Computed values

We ran DD-RSH-CAM with spin-orbit coupling on Al2Te4O11 (P21/c, #14) and found that its calculated excess of the least direct gap over the band gap by DD-RSH-CAM is 0.07 eV.

When Rb2GeSe3 (C2/m, #12) is calculated with DD-RSH-CAM with spin-orbit coupling, the calculated excess of the least direct gap over the band gap by DD-RSH-CAM is 0.09 eV.

When CuMg2GaSe4 (I-4, #82) is calculated with DD-RSH-CAM with spin-orbit coupling, the calculated excess of the least direct gap over the band gap by DD-RSH-CAM is 0.00 eV.

We ran DD-RSH-CAM with spin-orbit coupling on Cd2ZnTe3 (Cc, #9) and found that its calculated excess of the least direct gap over the band gap by DD-RSH-CAM is 0.00 eV.

We ran DD-RSH-CAM with spin-orbit coupling on half-Heusler TiPtGe (F-43m) and found that its calculated excess of the least direct gap over the band gap by DD-RSH-CAM is 0.98 eV.

When ferroelectric LiTaO3 (R3c, #161) is calculated with DD-RSH-CAM with spin-orbit coupling, the calculated excess of the least direct gap over the band gap by DD-RSH-CAM is 0.02 eV.

We ran DD-RSH-CAM with spin-orbit coupling on BaTi4O9 (Pmmn, #59) and found that its calculated excess of the least direct gap over the band gap by DD-RSH-CAM is 0.26 eV.

We ran DD-RSH-CAM with spin-orbit coupling on Ga5P3Se3 (Cc, #9) and found that its calculated excess of the least direct gap over the band gap by DD-RSH-CAM is 0.00 eV.

When ZnIn2GeN4 (I-42m, #121) is calculated with DD-RSH-CAM with spin-orbit coupling, the calculated excess of the least direct gap over the band gap by DD-RSH-CAM is 0.00 eV.

We ran DD-RSH-CAM with spin-orbit coupling on Cd2Sn2AsP3 (C2, #5) and found that its calculated excess of the least direct gap over the band gap by DD-RSH-CAM is 0.00 eV.

When chalcopyrite CuGaSe2 is calculated with DD-RSH-CAM with spin-orbit coupling, the calculated excess of the least direct gap over the band gap by DD-RSH-CAM is 0.00 eV.

When Rb2Sn3O7 (Pnma, #62) is calculated with DD-RSH-CAM with spin-orbit coupling, the calculated excess of the least direct gap over the band gap by DD-RSH-CAM is 0.00 eV.